First-principles data

Within SevenNet-l3i5 (machine-learned potential), V(As)^{0} (site 1 of 2) in monoclinic ordered GaP0.5As0.5 (Cm, No. 8) (32-atom cell, chemical potentials of the pure elements) is found to have a formation energy E_f of 2.62 eV.

Within DFT (PBE), a neutral H interstitial in W2SSe3 (P3m1) (24-atom cell, from the pure elements) (remark: doubtful: it includes the strain energy of another functional's geometry) is found to have a formation energy E_f of 1.18 eV.